First-principles data

Si dangling bond back-bonded to two Si and one O near the SiO2/Si(001) interface, 1.2 Å into the Si from interface 1, total charge 0, reaction: Si-H + H2O → Si-OH + H2 by HSE06 (remark: one path at one site in one model; the products have a lower arrangement; not checked against measurements) -> FS energy vs. lone neutral passivated center and H2O(g) -0.09 eV
amorphous SiO2 with 4.1 OH per 100 Å² of surface, reaction aniline → NHPh* + H* (by N-H scission, opening one of the surface's Si-O bonds), 1.45 nm² supercell by optB88-vdW//r2SCAN+rVV10 (remark: not checked against measurements; one patch of a glass that a learned potential made; the slab has a lower form) -> E(adsorbed products) − E(separated reactants) -0.56 eV
orthorhombic N2OSi2 (space group Cmc21), boron–vacancy defect pair (BSi–VN), charge -1, spin 1/2, about C1 symmetry, nucleus: O with 1 B at 1.42 Å and 1 Si at 1.62 Å, 1.42 Å from the atom with the most spin by r2SCAN on HSE06 geometries (remark: this charge is never the stable one) -> electric quadrupole interaction constant eQV_zz/h of O-17 -6.26 MHz, integrated spin magnetization in the atom's Voronoi volume 0.035 electrons
zinc-blende GaAs (space group F-43m), P on Ga's site by HSE06 -> zero-phonon transition energy for electron capture by the q = +2 defect 0.69 eV
clean (0001) facet of Ru, RuO4 adsorbed on a full inhibitor layer of acetic acid (bound by AcOH → C2H3O2* + ½ H2; 7.6 per nm²), less one molecule per cell,, 1.57 nm² supercell by r2SCAN+rVV10 -> closest approach of the molecule's O to any surface Ru atom 1.94 angstrom, vertical position of the precursor's Ru atom relative to the topmost non-hydrogen atom of the unperturbed layer, positive above -1.4 angstrom, q_Bader of the adsorbed molecule -1.30 e
amorphous indium-gallium oxide (1:5 In:Ga), O atom (bonded to 3 Ga; 3.54 Å from the defect) at interstitial H (charge -1; as a hydroxyl; nearest metals Ga at 2.6 Å, Ga at 2.6 Å, Ga at 2.7 Å, Ga at 2.8 Å and Ga at 2.8 Å) by r2SCAN (remark: not checked against measurements; a learned potential made the glass; metals trap two of the electrons, and in HSE06 such forms are almost never as stable as charge +1; includes a lasting rearrangement of the glass; without the cell's charged background, about 0.2 eV higher per unit of positive charge; with the core hole its sign may differ) -> initial-state O 1s core-level binding energy shift relative to the O average in the defect-free film 0.26 eV, initial-state O 1s core-level shift (CLS) from the same atom's binding energy in the pristine structure 0.00 eV
monoclinic (P21/c) ZrO2 with La on 12.5% of the cation sites and compensating vacancies on 3.12% of the O sites, with the dopants filling adjacent cation planes in turn, normal to the polar phase's a axis, σ = 0, Zr28La4O62 supercell by PBEsol (remark: not checked against measurements) -> ε∞ (mean) 5.21
CHC(CF3)O* → CF3CO* + CH* on Ir(211) by harmonic transition-state theory on RPBE//rev-vdW-DF2 -> log10(kf/s⁻¹) at 200 °C 2.9, log10(kf/s⁻¹) at 300 °C 4.7, log10(kf/s⁻¹) at 400 °C 5.9, log10 of the backward rate constant in site⁻¹ s⁻¹ at 300 °C and unit coverages -0.7
polar Pca2₁ phase of ZrO2 with 6.25 cat.% Sr and compensating vacancies on 3.12% of O sites, (111) film, -2% biaxial strain, Zr30Sr2O62 SQS cell, single domain, axis 1 = long axis, axis 3 ∥ P (fluorite reference) by LDA (remark: not checked against measurements; the polar phase is strongly distorted; functionals disagree widely) -> piezoelectric tensor element e33 -0.71 C/m2
gas-phase reaction WOF4 + H2 → W(O)HF3 + HF by PBE0-D3(BJ) (remark: not checked against measurements) -> one-step enthalpic barrier at 298 K, measured from the isolated reactants 154.6 kJ mol⁻¹, entropy of the transition state relative to the separated reactants at 298 K and 1 bar, single step -110 J/(mol K)
Cu by r2SCAN (remark: not checked against measurements) -> (ħω_p)² 85.8 eV²
the reaction NH3* + Cl* → NH2* + HCl* on Al/Ni-terminated NiAl(110) by optB88-vdW//rev-vdW-DF2 (remark: not checked against measurements) -> ΔE_rxn (species adsorbed separately) 1.17 eV